According to r2SCAN meta-GGA, L21 Cu₂ZrAl has a bulk modulus K of 141 GPa. According to HSE06 hybrid DFT, ZnSnF₄ in No. 2 has a calculated bandgap energy of 4.1 eV. At the r2SCAN meta-GGA level, Ga₂Sn₂S₅ in No. 33 shows a magnetic moment per atom of 0.0 μB per atom. According to r2SCAN meta-GGA, LiCuGe(101̄1) surface in No. 187 has an E_surf of 0.7 J/m². At the HSE06, on the structure from r²SCAN+rVV10 level, Mg4MnSe5 in I-4 shows an optical dielectric constant of 4.44. According to r2SCAN meta-GGA, Sm₅Ir₂Bi in No. 140 has a mean linear thermal expansion coefficient at 300 K within the full quasi-harmonic approximation (r2SCAN) of 16.1 ×10⁻⁶ K⁻¹ and a proportion of the positive part of the thermal expansion coefficient α at 300 K cancelled by phonons with Grüneisen parameter γ < 0, from the r2SCAN functional of 0.00 %. At the HSE06 hybrid DFT level, La2B8O15 in P2/c shows a calculated smallest direct gap of 7.12 eV and a calculated band gap with SOC of 7.13 eV. At the r2SCAN meta-GGA level, Sr₃Pt₂Sn₂ in No. 57 shows a V/N of 28 Å^3/atom. At the r²SCAN+rVV10 level, SrIn2As2 in P63/mmc shows a bulk modulus K of 53 GPa. At the Boltzmann equation in r²SCAN level, Cu2BeSnS4 in I-4 (temperature: 300) shows a r2SCAN direction-averaged lattice thermal conductivity κ_L at 300 K of 6.9 W/mK, a smallest eigenvalue of the κ_L tensor at 300 K (r2SCAN-BTE) of 6.91 W/mK, a r2SCAN Boltzmann-transport lattice thermal conductivity anisotropy (highest/lowest direction) at 300 K of 1.01, a mean relative phonon linewidth at 300 K (BTE, r2SCAN) of 2.34 % and a ratio of coherence conductivity κ_c to total lattice thermal conductivity κ_L at 300 K (BTE with the r2SCAN functional) of 1.80 %. At the HSEsol level, Ag₂CdSnTe₄ in No. 121 shows a calculated smallest direct gap of 0.57 eV, a calculated band gap with SOC of 0.32 eV, a mass density of 6.08 g/cm3 and a formation energy with respect to competing phases of -6 meV atom⁻¹. According to r²SCAN+U, SrLaFeSnO₆(010) surface in No. 7 has a valence band maximum below the vacuum level of 5.8 eV.